Calculated properties

With DFT-PBEsol, we obtain for FeBe<sub>4</sub>Ge (F-43m, No. 216) (on the lattice of Be4FeSi) a polycrystalline longitudinal elastic wave velocity v<sub>l</sub> of 8.248 km/s, an isotropic aggregate V<sub>S</sub> of 4.819 km/s and a Debye temperature from elastic wave velocities of 786.6 K.